When Ca3Zn4Si4 (Immm) is calculated with DFT-r2SCAN, the unscreened plasma frequency is 3.47 eV, the RMS Fermi velocity is 6.13 ×10⁵ m/s, the figure of merit ρ0λ is 26.4 ×10⁻¹⁶ Ω m², the minimum plasma energy ħω_p is 1.52 eV, the largest principal value of ωp is 4.18 eV and the ρλ along the most favorable axis is 18.7 ×10⁻¹⁶ Ω m².

We ran r2SCAN+rVV10 on rhombohedral ScTe8Ti4 (R-3m, #166) and found that its D(EF) with spin-orbit interaction is 0.43 per eV per atom.